Simulation summary

low-density a-InGaZnO4 (ρ = 4.75 g/cm³), In atom (bonded to 5 O; 2.20 Å from the defect) at an O vacancy holding one H (charge -1; as H on metal; the missing O was bonded to 3 In; nearest metals In at 2.0 Å, In at 2.2 Å, In at 2.3 Å, Ga at 3.2 Å and Zn at 3.6 Å) by HSE06 on r2SCAN geometries (remark: such values missed their lab check, which had only other elements; a learned potential made the glass; it may ionize in a larger cell; metals trap two of the electrons, and in HSE06 such forms are almost never as stable as charge +1) => C_Q(¹¹⁵In) 355 MHz
N dangling bond (backed by three Ga) near the interface of Al2O3 on GaN(0001), 1.1 Å into the GaN from interface 2, the N face, (000-1), of GaN against Al2O3, total charge 0, reaction: N-H + H′2 → N-H′ + HH′ by r2SCAN meta-GGA (remark: one path at one site in one model; not checked against measurements) => EIS − [E(neutral passivated site) + E(H2, gas)] 1.39 eV, transition-state energy ETS referenced to the isolated neutral passivated dangling bond and H2(g) 3.25 eV, E_final − [E(isolated neutral passivated site) + E(H2, gas)] 1.39 eV